ZnInCl3 (space group P1) was studied in r2SCAN+rVV10, where its hole effective mass at 19 degrees from the direction perpendicular to the ab plane equals 1.9 m0, its mh* at 25° from [1−10] equals 3.2 m0 and its mh* at 20° from [110] equals 6.6 m0. Ta5GaP2 (space group I4/mcm) was studied in DFT (r2SCAN), where its phosphorus 3p occupation number per atom equals 3.5 and its barycentre of the filled part of the P 3p band referenced to the Fermi energy equals -5.82 eV. Os2Si3 (space group Pbcn) was studied in r2SCAN shifted to the HSE06 gap, where its calculated offset of the absorption onset above the band gap equals 0.18 eV, its direct-transition absorption onset at α = 10 × 10⁴ cm⁻¹ equals 2.35 eV, its optical absorption coefficient for vertical transitions at a wavelength of 589 nm equals 4.3 per μm and its theoretical maximum power conversion efficiency of a 0.5 μm thick solar cell from direct absorption equals 25.9 %. Within DFT (r2SCAN), PaPtCu (space group P63/mmc) is found to have a ρλ product along the least favorable axis of 20.9 ×10⁻¹⁶ Ω m². Within DFT (r2SCAN), La4PtAg2In (space group R-3m) is found to have a ρλ product along the least favorable axis of 23.3 ×10⁻¹⁶ Ω m². LaAg3Ga (space group Cm) was studied in DFT (r2SCAN), where its shear modulus G equals 14.8 GPa, its tensile modulus equals 41.4 GPa, its Poisson's coefficient ν equals 0.40, its mass density equals 8.19 g/cm3, its incompressibility K equals 64.4 GPa and its universal anisotropy index A^U equals 7.2. Within DFT (r2SCAN), Hf2ZrFe3 (space group P4/mmm) is found to have a formation energy from the elements of -0.09 eV/atom. Y3Rh4Ga2 (space group C2/m) was studied in DFT (r2SCAN), where its N(EF) equals 0.48 per eV per atom. Sr4In2N (space group I41/amd) was studied in DFT (r2SCAN), where its average volume per atom equals 30.1 Å^3/atom. Within DFT (r2SCAN), Cs3TlMo2O8 (space group P-3m1) is found to have an electron band mass of 3.60 m0. Within DFT (r2SCAN), ZnIn3 (space group Pnma) is found to have a mean Bader atomic volume of zinc of 18.8 Å3 and a mean Bader atomic volume of indium of 25.2 Å3. Within DFT (r2SCAN), Cu7Ag3 (space group P4/mmm) is found to have an Im ε_inter at ħω = 3 eV of 4.9 and an Im ε_inter at ħω = 5 eV of 5.0. LuSeBr (space group Pmmn) was studied in r2SCAN+rVV10, where its electron effective mass along the a axis equals 0.46 m0, its electron effective mass me* along the c direction equals 1.0 m0 and its electron effective mass along the b axis equals 1.1 m0. Bi4(BO3)4(O2) (space group P-1) was studied in DFT (r2SCAN), where its saturation magnetisation μ_0M_s equals 0.080 T. CrPtB (space group Cmcm) was studied in DFT (r2SCAN), where its mean Bader atomic volume of chromium equals 8.9 Å3, its mean Bader atomic volume of platinum equals 17.6 Å3 and its mean Bader atomic volume of boron equals 7.5 Å3. C16H12FIO3S (space group P-1) was studied in r2SCAN+rVV10, where its average volume per atom equals 10.8 Å^3/atom. Within DFT (r2SCAN), V3CoN (space group Cmcm) is found to have a NN V–N separation of 1.98 Å and a NN V–Co separation of 2.44 Å. Within DFT (r2SCAN), Ca2Ag3Al (space group P6_3/mmc) is found to have an Im ε_inter at ħω = 3 eV of 4.5 and an Im ε_inter at ħω = 5 eV of 4.8. NbWTe4 (space group Cm) was studied in r2SCAN+rVV10, where its ρλ product along the least favorable axis equals 90.1 ×10⁻¹⁶ Ω m². CsHgSbCl6 (space group P312) was studied in r2SCAN+rVV10, where its average volume per atom equals 35.0 Å^3/atom. Ba2OSe (space group Pmn2_1) was studied in r2SCAN+rVV10, where its EFG tensor eigenvalue Vzz for O equals -0.24 ×10²¹ V/m², its quadrupole asymmetry parameter for oxygen equals 0.76, its magnitude of the O quadrupole coupling constant equals 0.147 MHz, its highest NQR transition frequency for O equals 0.041 MHz, its EFG tensor eigenvalue Vzz for Se equals -3.89 ×10²¹ V/m² and its quadrupole asymmetry parameter for selenium equals 0.76. CaLaPdGa (space group Amm2) was studied in DFT (r2SCAN), where its formation energy from the elements equals -0.66 eV/atom. VW3Se8 (space group P-6m2) was studied in r2SCAN+rVV10, where its saturation magnetisation μ_0M_s equals 0.046 T and its degree of spin polarisation at the Fermi energy equals -46 %. Within r2SCAN+rVV10, BaEuMgSb2 (space group Cmc2_1) is found to have a transport spin polarization Pt of 77 %.